Simulation summary

| formula | space group | system | method | result |
|---|---|---|---|---|
| orthorhombic ThCoC₂ | Amm2 | - | r²SCAN | B0 196 GPa |
| tetragonal Rb₂RaBr₄ | I-42d | - | r²SCAN+rVV10 | ρ 4.69 g/cm³; signed distance to the hull of all other phases (positive above) -6 meV per atom; E_coh 3.54 eV atom⁻¹ |
| Rb2AgCuCl6 | Fm-3m | - | r²SCAN+rVV10 | formation enthalpy -1.4 eV atom⁻¹ |
| cubic BiPa₄Te₃ | Im-3m | ISPIN = 1 | r²SCAN | ρ 11.97 g/cm³; E_coh 4.89 eV atom⁻¹; DOS(EF) 2.747 per eV per atom |
| MgNiO(OH)F | P3m1 | - | HSE | formation enthalpy -2.2 eV atom⁻¹ |
| monoclinic SrPSe₃ | P2₁/c | - | GGA-PBE | calculated minimum direct band gap 2.14 eV |
| monoclinic MnCr₂Se₃S | Cm | - | HSE | calculated minimum direct band gap 1.59 eV |
| tetragonal Ba₂AsF | P4/nmm | - | r²SCAN+rVV10 | ρ 5.22 g/cm³; E_coh 4.48 eV atom⁻¹ |
| RbCoMn3O8 | R-3m | - | r²SCAN+rVV10 | G-modulus 34 GPa; Young's modulus E 87 GPa |
| tetragonal Eu₂AlO₃N | I4mm | - | r²SCAN | total magnetic moment per atom 1.7 μB per atom |
| Ba2SnOS3 | P21/m | - | r²SCAN+rVV10 | total magnetic moment per atom 0.0 μB per atom |
| monoclinic NaBaBO₃ | C2/m | - | r²SCAN | G-modulus 29.8 GPa; Young's modulus E 79 GPa |